First-principles data

Compound  Symmetry  Case  Functional  Mean electron effective mass [electron masses]
Cd2Mg4S5Se  P3m1  strained +1.5% in shear between [11-20] and [0001]  DFT-r2SCAN  0.27
K2NiF4-type dicalcium silicate  -  -  DFT-PBEsol  0.61
PbZn6S7  R3m  keeping the CdZn6S7 lattice  DFT-r2SCAN  1.08
Ta3N5 (tantalum(V) nitride)  Cmcm  strained +2.25% in shear between [001] and [010]  DFT (LDA)  0.38
Fr4K2ICl5  P-3m1  at 4 GPa  SCAN+rVV10  0.40
Mg2SiO4 (magnesium orthosilicate)  Cmc2_1  -  DFT-r2SCAN  0.39
AgC6F5  Cmcm  +3.38% shear strain between [001] and [100]  rev-vdW-DF2  1.45
Mg2Hg2ZnTe5  I-4m2  biaxially strained by +2% in the (001) plane  DFT-PBEsol  0.06